* ZrTi5Ge3 (Amm2): SevenNet-l3i5 (machine-learned potential) vt (polycrystal) 2.539 km/s, Debye characteristic temperature from elastic data 329.5 K
* AgGa2AsSe2 (I-4m2), (100) surface, 8.0 Å film: r2SCAN γ_surf 0.5 J/m2
* CrIr3(0001) slab (P63/mmc), 4.3 Å thick film: r2SCAN mean NN distance 2.617 Å, geometric slab thickness excluding atomic radii 2.206 Å, separation of the closest pair of atoms 2.615 Å
* Ta2Ru3Co3 (Pmm2), Co-site Ga (site 1 of 2), sublattice concentration 1/12: PBEsol+DMFT maximum long-time d-shell magnetic moment in the paramagnetic phase 0.317 μB, largest unscreened (instantaneous) d-shell local moment 1.522 μB
* TiW2Mo4Al (R-3m): r2SCAN+SOC N(E) within ~0.4 eV of EF 0.753 states/eV per atom
* ordered Sn0.4Ge0.6Se0.2Te0.8 (Cm), neutral Te vacancy (site 2 of 4), pure-element reservoirs, 30-atom supercell: rev-vdW-DF2 (remark: doubtful: it includes the strain energy of another functional's geometry) formation energy 2.3 eV
* FrCrSe2 (R-3m): optB86b-vdW+U hole effective mass mh* harmonically averaged over directions 0.447 m_e, largest local spin magnetic moment μ_spin 3.462 μB
* Hf2Zr3MoN6 (P31m): HSE06 N(E) within ~0.4 eV of EF 0.270 states/eV per atom